Simulation summary

Compound  Space group  Method  Result
Y2MnNi4P3  P-4m2  optB88-vdW+SOC  DOS within ~0.2 eV of EF 0.597 states/eV per atom; largest local spin magnetic moment μ_spin 2.879 μB; max. abs. orbital moment on a single atom 0.015 μB
CsCl-type yttrium antimonide  Pm-3m, #221  AM05+SOC  DOS within ~0.2 eV of EF 0.883 states/eV per atom